crystal, space group, method, remark, result, lab value
antiperovskite Mn3IrN, -, DFT (r2SCAN), -, interband ε2 (0.5 eV) 51; interband ε2 (0.75 eV) 44; interband ε2 (1 eV) 34; interband ε2 (1.25 eV) 32; interband ε2 (1.5 eV) 29; interband ε2 (2 eV) 23, -
Cs2LiAlH6, P-3m1, DFT (r2SCAN), -, bulk modulus 20 GPa, -
tetragonal Cs4InSbBr12, "P4/mmm, no. 123", r2SCAN+rVV10, -, electron density of states mass 0.49 m_e; effective density of conduction states at 300 K 8.5e+18 per cm³; distance to the next conduction band 2.93 eV; hole mass 1.7 m_e; hole density of states mass 2.6 m_e; effective density of valence states at 300 K 1.1e+20 per cm³, -
trigonal SrLaNpO6, "P-31c, no. 163", hybrid DFT (HSE06), -, calculated least direct gap 3.01 eV; calculated band gap with spin-orbit coupling 2.67 eV; calculated least direct gap with spin-orbit coupling 2.68 eV, -
tetragonal YNi2As2, "P4/nmm, no. 129", DFT (r2SCAN), -, elastic constant (C11) 189 GPa; elastic constant (C12) 97.4 GPa; elastic constant (C13) 108 GPa; elastic constant (C33) 204 GPa; elastic constant (C44) 58.9 GPa; elastic constant (C66) 40.6 GPa, -
Na2AgSb, Cmcm, r2SCAN+rVV10 shifted to the HSE06 gap, -, refractive index at 589 nm (along a) 3.38; refractive index at 589 nm (along b) 5.20; refractive index at 589 nm (along c) 3.52, -
orthorhombic ErReB4, "Pbam, no. 55", DFT (r2SCAN), "metallic, and in good metals electrons carry most of the heat", bulk over shear modulus 1.19; longitudinal sound speed 6.94 km/s; transverse sound speed 4.37 km/s; mean sound speed 4.81 km/s; Debye temperature 661 K; minimum lattice thermal conductivity 1.9 W/(m K), -
tetragonal Y2Cu4GaGe3, "P-4m2, no. 115", DFT (r2SCAN), -, field gradient Vzz (Y) 3.72 ×10²¹ V/m²; field gradient's asymmetry (Y) 0.47; field gradient Vzz (Ga) -7.84 ×10²¹ V/m²; field gradient's asymmetry (Ga) 0.00; quadrupole coupling size (Ga) 32.4 MHz; highest NQR line (Ga) 16.2 MHz, -
monoclinic Ba2PdCl6, "P21/c, no. 14", r2SCAN+rVV10, -, formation energy -2.24 eV/atom, -
tetragonal Ba2FeSnO6, "P4/mmm, no. 123", r2SCAN+U, -, elastic constant (C11) 270 GPa; elastic constant (C12) 95.3 GPa; elastic constant (C13) 96.2 GPa; elastic constant (C33) 264 GPa; elastic constant (C44) 105 GPa; elastic constant (C66) 106 GPa, -
RbICl4, I4/mcm, r2SCAN+rVV10, -, formation energy -1.06 eV/atom, -
tetragonal Sr2Cu3AuGe4, "P-4m2, no. 115", DFT (r2SCAN), -, wavelength (dip in reflectance) 450 nm; reflectance (dip in reflectance) 27 %, -
cubic WMnCo2, "Fm-3m, no. 225", DFT (r2SCAN), -, magnetic moment 1.67 μB/atom, -
tetragonal Mn6NiRh, "P4/mmm, no. 123", DFT (r2SCAN), -, calculated band gap 0.00 eV, -
hexagonal TaN (tantalum(III) nitride), "P-62m, no. 189", hybrid DFT (HSE06), -, calculated band gap with spin-orbit coupling 0.00 eV, "band gap 0 eV (ε, hexagonal, a metal, no gap)"
tetragonal Fe3Co4Pt, "P4/mmm, no. 123", DFT (r2SCAN), -, "sizes of spin moments (with spin-orbit coupling, Co) 1.96 μB; sizes of spin moments (with spin-orbit coupling, Pt) 0.41 μB; net spin moment (with spin-orbit coupling) 16.52 μB per formula unit", -